Computed values

| Formula | Space group | Method | Density of electronic states g(E) within roughly 0.4 eV on either side of the Fermi level [states/eV per atom] |
|---|---|---|---|
| Hf2AlN | #166 | optB88-vdW | 0.348 |
| alpha-molybdenum diboride | #191 | HSE12 | 0.366 |